First-principles data

We ran optB88-vdW//r2SCAN+rVV10 on the reaction [C2H3O2]* + HfCp(OMe)3 → OMe* + [C2H3O2]Hf(C5H5)(OMe)2 (HfCp(OMe)3 = (cyclopentadienyl)trimethoxohafnium) at a full inhibitor layer of acetic acid (bound by AcOH + NH2* → C2H3O2* + NH3; 4.3 per nm²) on a-Si3N4 slab terminated by NH2 (4.3 nm⁻²) and NH (4.3 nm⁻²) (1.16 nm² cell) (remark: not checked against measurements; its edge-sharing tetrahedra may be unusually reactive; one patch of a glass that a learned potential made; the by-product is still bonded; the slab has a lower form) and found that its reaction energy from separated reactants to an intermediate with the byproduct still bound is 0.08 eV. We ran r2SCAN+rVV10 on one Sn atom on free-standing monolayer h-BN with a divacancy (at the transition state for passing through) and found that its perpendicular distance from the mid-plane of the sheet is 0.00 angstrom, its Bader charge of Sn is 1.29 e, its local magnetic moment on the Sn atom from Hirshfeld partitioning is 0.00 μB, its N↑ − N↓ is 0 μB, its r_min(Sn–N) is 2.00 angstrom and its r_min(Sn–B) is 2.16 angstrom.